{"formula": "W2SSeTe2", "sg": "P3m1", "case": "-1.5% biaxial strain in the (0001) plane", "xc": "GLLB-SC", "mh* (harmonic average over directions) [m_e]": 1.017}
{"formula": "KBiHf2O6", "sg": "No. 38", "xc": "GGA-PBEsol", "mh* (harmonic average over directions) [m_e]": 1.730}
{"formula": "Cs2PbSnCl6", "sg": "No. 123", "case": "+1.5% shear strain between [110] and [001]", "xc": "GGA-PBE", "mh* (harmonic average over directions) [m_e]": 0.161, "strain energy Es [meV atom⁻¹]": 0.134, "shear stress [GPa]": 0.083}
{"formula": "Sn3S5Se", "sg": "P3m1", "xc": "optB88-vdW", "mh* (harmonic average over directions) [m_e]": 0.584}
{"formula": "SnWO5", "sg": "No. 26", "case": "-2% uniaxial strain along [001]", "xc": "r²SCAN", "remark": "doubtful: two programs disagree under PBEsol", "mh* (harmonic average over directions) [m_e]": 4.367}
{"formula": "CaTi2O5", "sg": "No. 59", "xc": "PBE+rVV10L", "remark": "doubtful", "mh* (harmonic average over directions) [m_e]": 1.878}
{"formula": "Ruddlesden-Popper Sr2ZrO4", "sg": "I4/mmm", "case": "+2.4% biaxial strain in the (001) plane, other dimensions held", "xc": "GGA-PBE", "mh* (harmonic average over directions) [m_e]": 1.576, "strain energy Es [meV atom⁻¹]": 14.27, "average in-plane stress (tensile positive) [GPa]": 5.872}
{"formula": "B1 strontium sulfide", "case": "at 6 GPa", "xc": "PBE+D3", "mh* (harmonic average over directions) [m_e]": 0.480}
{"formula": "Ge3Si3N8", "sg": "No. 5", "xc": "GGA-PBE", "remark": "doubtful", "mh* (harmonic average over directions) [m_e]": 1.371}
{"formula": "SbBN2", "sg": "No. 146", "xc": "r2SCAN+D4", "remark": "doubtful", "mh* (harmonic average over directions) [m_e]": 3.418}
{"formula": "ScBiAl2O6", "sg": "R3", "xc": "SCAN", "mh* (harmonic average over directions) [m_e]": 1.716}
{"formula": "Ga3Al3PAs5", "sg": "No. 156", "xc": "GGA-PBEsol", "mh* (harmonic average over directions) [m_e]": 0.181}
{"formula": "HfZr2TiO8", "sg": "No. 82", "case": "+3% uniaxial strain along [001], other dimensions held", "xc": "revTPSS", "mh* (harmonic average over directions) [m_e]": 1.605}
{"formula": "SnGeTi2O8", "sg": "No. 47", "xc": "GGA-PBE", "mh* (harmonic average over directions) [m_e]": 1.655}
{"formula": "InGa4AlN6", "sg": "Cm", "case": "+1% biaxial strain in the (010) plane", "xc": "GGA-PBEsol", "mh* (harmonic average over directions) [m_e]": 0.448, "strain energy Es [meV atom⁻¹]": 2.542, "average in-plane stress (tensile positive) [GPa]": 3.564}
{"formula": "MgZn4S5", "sg": "No. 8", "case": "on the lattice of CdZn4S5", "xc": "GGA-PBE", "mh* (harmonic average over directions) [m_e]": 0.465}
{"formula": "MgCdZn2O4", "sg": "No. 38", "case": "+1.5% uniaxial strain along [010]", "xc": "DFT-LDA", "mh* (harmonic average over directions) [m_e]": 0.460}
{"formula": "Mg2GeSiO6", "sg": "No. 9", "xc": "AM05", "mh* (harmonic average over directions) [m_e]": 2.342}
{"formula": "hafnium germanate (HfGeO4)", "sg": "No. 115", "xc": "GGA-PBE", "remark": "doubtful", "mh* (harmonic average over directions) [m_e]": 1.698}
{"formula": "GaAl3N4", "sg": "No. 8", "case": "-1.5% biaxial strain in the (001) plane", "xc": "DFT-LDA", "mh* (harmonic average over directions) [m_e]": 0.688, "strain energy Es [meV atom⁻¹]": 5.980, "average in-plane stress (tensile positive) [GPa]": -6.259}
{"formula": "GeSiN2O", "sg": "Cc", "case": "-1% uniaxial strain along [010]", "xc": "BLYP", "mh* (harmonic average over directions) [m_e]": 1.971, "strain energy Es [meV atom⁻¹]": 0.748, "stress along the uniaxial loading direction (positive for tension) [GPa]": -1.528}
{"formula": "Cs2SnBrClI4", "sg": "No. 107", "xc": "r2SCAN+D3(BJ)", "remark": "doubtful", "mh* (harmonic average over directions) [m_e]": 0.778}
{"formula": "ScCu2InO4", "sg": "No. 12", "xc": "AM05", "remark": "doubtful", "mh* (harmonic average over directions) [m_e]": 3.468}
{"formula": "BaFCl", "sg": "P4/nmm", "case": "-1.5% biaxial strain in the (100) plane, other dimensions held", "xc": "AM05", "mh* (harmonic average over directions) [m_e]": 1.429, "strain energy Es [meV atom⁻¹]": 3.454, "average in-plane stress (tensile positive) [GPa]": -1.643}